Simulation summary

At the PBEsol on r2SCAN geometries level, Ta-site Cr (Cr_{Ta}) in TaN (space group No. 187) (chemical potentials bounded by the elemental phases or spontaneous vacancy formation, competing compounds not considered) (remark: not checked against measurements) shows a heat of solution of bulk chromium at the Ta-rich limit of 2.05 eV and a heat of solution of bulk chromium at the N-rich limit of -0.62 eV.